[r²SCAN+U] Sr3NiPtO6 (R-3c): mean coefficient of linear thermal expansion at 1000 K = 14.1 ppm/K